Calculated properties

crystal & functional & Sc-N distance in the transition state (breaking bond) [Å] & magnitude of the transition state's imaginary frequency (rigid slab) [cm-1] & net Bader charge on the adsorbate in the transition state [e] & zero-point correction to the forward barrier [eV] \\
\hline
the reaction Sc(N(CH3)2)2* → Sc(N(CH3)2)* + N(CH3)2* on Al/Sc-terminated Al3Sc(111) & rev-vdW-DF2 & 4.30 & 33 & -0.11 & -0.01 \\